{"formula": "monoclinic scandium indium aluminum oxide (Sc2InAlO6)", "sg": "#8", "xc": "PBEsol", "E_form [eV per atom]": -2.90}
{"formula": "monoclinic Mo3WSeTe7", "sg": "#6", "xc": "SevenNet-l3i5 (machine-learned potential)", "remark": "doubtful: it includes the strain energy of another functional's geometry", "E_form [eV per atom]": -0.23}
{"formula": "quartz-type germanium dioxide", "xc": "MACE-MPA-0 (machine-learned potential)", "E_form [eV per atom]": -1.79, "experimental value": "formation enthalpy = -551 kJ/mol, or -1.904 eV/atom (hexagonal, 298 K)"}
{"formula": "δ-gallium selenide", "sg": "#186", "case": "two-dimensional (2D) nanosheet, 1L nanosheet", "xc": "PBE+D4", "E_form [eV per atom]": -0.49}
{"formula": "KO", "sg": "P-62m", "xc": "LDA", "E_form [eV per atom]": -1.46, "experimental value": "KO (Cmce): formation enthalpy = -1.28 eV/atom (298.15 K)"}
{"formula": "trigonal yttrium scandium nitride (YSc2N3)", "sg": "#164", "xc": "LDA", "remark": "doubtful: it includes the strain energy of another functional's geometry", "E_form [eV per atom]": -2.28}
{"formula": "monoclinic Tl3NSeS2", "sg": "#8", "xc": "PET-MAD-S 1.6 (machine-learned potential)", "remark": "doubtful: it relaxed to a cell whose proportions differ from the given one's by over 8%", "E_form [eV per atom]": 0.02}
{"formula": "SnGe3S2Se6", "case": "two-dimensional (2D) nanosheet", "xc": "PBEsol", "E_form [eV per atom]": -0.19}